At the r2SCAN+D3(BJ) level, C8H6N2O2Se4 (P-1) (remark: doubtful) shows an effective mass of electrons of 0.68 m_e.
According to PBEsol, CdZn2STe2 (C222) (biaxially strained by -2% in the (001) plane) has a V/N of 23.4 A^3/atom.
At the MACE-MPA-0 (machine-learned potential) level, AlBSb2 (R3m) (+0.75% biaxial strain in the (10-10) plane) shows a V/N of 24.0 A^3/atom.
According to r2SCAN+SOC, Zr2Te (P63/mmc) (fixed Ti2Te cell) has a density of states within about 0.2 eV of the Fermi energy of 0.341 states/eV per atom.
According to MACE-MPA-0 (machine-learned potential), CsLaIn2Cl6 (R3) has a V/N of 39.9 A^3/atom.
According to WC, Cu2InBTe4 (I-4) has an effective mass of electrons of 0.07 m_e.
At the PBEsol level, NiCuAl (Imma) (at p = 4.5 GPa) shows a V/N of 11.9 A^3/atom.
At the r2SCAN level, KMoOsO6 (P312) shows a strong-absorption onset (α = 10 μm⁻¹) of 1.751 eV, a 589 nm reflectivity of 23.87 %, a refractive index at 589 nm of 2.053, an absorption index k at 589 nm of 1.211, a refractive index at 193 nm of 2.111 and an absorption index k at 193 nm of 0.629.
According to PBEsol, AgCdSbSe2 (P21/m) has a formation enthalpy of -0.11 eV per atom.
According to HSE06+D3, C18H10F2N2 (P21/c) has a calculated smallest direct gap of 2.945 eV.
According to OFR2, Nb2CoIrPt8 (P-4m2) (remark: doubtful) has a density of states within about 0.4 eV of the Fermi energy of 0.642 states/eV per atom and an electron spin polarization in an energy window around EF of -14.77 %.
According to GAM, CdHg2S2Se (R3m) (biaxially strained by -0.75% in the (0001) plane) has a calculated VBM–CBM gap of 0.00 eV.
At the r2SCAN level, ZrTiNi2Si2 (P-4m2) shows a Debye temperature (elastic) of 546.3 K.
At the HSE06 level, TiMoTaC3 (P3m1) (at 4 GPa) shows a V/N of 10.2 A^3/atom.
According to r2SCAN, cubic LaAlO3 (Pm-3m) (+2% biaxial strain in the (001) plane) has a D_calc of 6.393 g/cm^3, a mean nearest-neighbor separation of 2.055 Å, a distance from oxygen to the closest atom in its first coordination shell of 1.865 Å, a maximum distance from O to its first-shell neighbors of 1.930 Å and an εzz (z normal to the (001) plane) of -1.427 %. When unstrained LaAlO3 (perovskite, R-3c) is measured, the density is 6.532 g/cm³ (from unit-cell volume).
According to SG4, Nb6NiAu (Pm-3) has a density of states within about 0.2 eV of the Fermi energy of 1.307 states/eV per atom, a GH of 82.97 GPa, a Young's modulus (Voigt–Reuss–Hill average) of 218.6 GPa, a C11 of 375.8 GPa, a C12 of 110.7 GPa and a C44 of 60.07 GPa.